{"formula": "NaTl3U2Te6", "sg": "C2/m", "xc": "r²SCAN+rVV10", "nearest-neighbour U–Te distance [Å]": 3.05, "nearest-neighbour Na–Te distance [Å]": 3.20, "nearest-neighbour Tl–Te distance [Å]": 3.37}
{"formula": "BaRuGe3", "sg": "I4mm", "xc": "DFT-r2SCAN", "nearest-neighbour Ru–Ge distance [Å]": 2.42, "nearest-neighbour Ba–Ge distance [Å]": 3.35}
{"formula": "NpOsSi", "sg": "Pnma", "xc": "DFT-r2SCAN", "nearest-neighbour Os–Si distance [Å]": 2.46, "nearest-neighbour Np–Os distance [Å]": 2.93}
{"formula": "Cu3ZnGe", "sg": "R-3m", "xc": "DFT-r2SCAN", "nearest-neighbour Cu–Ge distance [Å]": 2.46, "nearest-neighbour Cu–Zn distance [Å]": 2.54}
{"formula": "Na4PtSc3O8", "sg": "C2/m", "xc": "DFT-r2SCAN", "nearest-neighbour Pt–O distance [Å]": 2.09, "nearest-neighbour Sc–O distance [Å]": 2.10, "nearest-neighbour Na–O distance [Å]": 2.25}
{"formula": "BaCuSi2As3", "sg": "Pnma", "xc": "DFT-r2SCAN", "shortest Si–Si distance [Å]": 2.34, "nearest-neighbour Si–As distance [Å]": 2.37, "nearest-neighbour Cu–As distance [Å]": 2.46, "nearest-neighbour Ba–As distance [Å]": 3.30}
{"formula": "LaNi2Ga2", "sg": "I4/mmm", "xc": "DFT-r2SCAN", "nearest-neighbour Ni–Ga distance [Å]": 2.37, "nearest-neighbour La–Ni distance [Å]": 3.25}
{"formula": "YbTe2", "sg": "P4/nmm", "xc": "r²SCAN+rVV10", "shortest Te–Te distance [Å]": 3.07, "nearest-neighbour Yb–Te distance [Å]": 3.15}